{"formula": "β-Ga2O3", "sg": "C2/m", "case": "Li on Ga's site next to Zn on Ga's site, charge 0, spin 1/2, on the Ga site with 4 O at a mean 1.84 Å and the Ga site with 4 O at a mean 1.84 Å, about C1 symmetry, nucleus: Ga with 4 O at 1.82 to 1.87 Å, 1.87 Å from the atom with the most spin", "xc": "DD-PBE0 on HSE06 geometries", "⁶⁹Ga quadrupole coupling constant [MHz]": -18.2, "integrated spin magnetization in the atom's Voronoi volume [electrons]": -0.006}